{"formula": "B3 aluminium arsenide", "case": "C_As center, site fraction 1/16", "xc": "PET-OMat-S (machine-learned potential)", "substitution energy E_sub [eV]": 1.7}
{"formula": "CsRbCl2", "sg": "P4/mmm", "case": "Te substituting for Cl, 1 in 16", "xc": "MACE-MPA-0 (machine-learned potential)", "substitution energy E_sub [eV]": 3.2}
{"formula": "SnSiO₄", "sg": "P4̄2₁m", "case": "Ge_Sn center, site fraction 1/4", "xc": "PBEsol", "substitution energy E_sub [eV]": -0.2}
{"formula": "YInScAlO₆", "sg": "R3", "case": "Si_Al center, site fraction 1/4", "xc": "r2SCAN+D3(BJ)", "remark": "doubtful: it includes the strain energy of another functional's geometry", "substitution energy E_sub [eV]": 2.9}
{"formula": "ScInGaN₃", "sg": "P3m1", "case": "Zn_Ga center, site fraction 1/4", "xc": "PBEsol", "substitution energy E_sub [eV]": 1.5}
{"formula": "TiPb₂S₆", "sg": "P3̄m1", "case": "In_Pb center, site fraction 1/8", "xc": "LDA", "remark": "doubtful: it includes the strain energy of another functional's geometry", "substitution energy E_sub [eV]": -0.8}
{"formula": "hafnium(IV) telluride", "sg": "P3̄m1", "case": "Bi_Hf center, site fraction 1/9", "xc": "PET-OMAD-S (machine-learned potential)", "remark": "doubtful: it includes the strain energy of another functional's geometry", "substitution energy E_sub [eV]": 2.5}
{"formula": "Pb₆SeTe₅", "sg": "P3̄m1", "case": "Sb_Pb center (site 3 of 3), site fraction 1/18", "xc": "PET-OMat-S (machine-learned potential)", "substitution energy E_sub [eV]": 1.0}
{"formula": "TaWN₂", "sg": "P6̄m2", "case": "C_N center, site fraction 1/18", "xc": "r2SCAN", "substitution energy E_sub [eV]": -0.1}
{"formula": "MgSnAs₂", "sg": "R3m", "case": "Cu_Mg center, site fraction 1/7", "xc": "PET-OMAD-S (machine-learned potential)", "substitution energy E_sub [eV]": 1.4}
{"formula": "CaZrPt6", "sg": "P4/mmm", "case": "Sc substituting for Zr, 1 in 4", "xc": "PBE", "remark": "doubtful", "substitution energy E_sub [eV]": 0.2}
{"formula": "fcc lanthanum metal", "case": "Li_La center, site fraction 1/27", "xc": "r2SCAN+SOC", "remark": "doubtful: it includes the strain energy of another functional's geometry", "substitution energy E_sub [eV]": 0.2}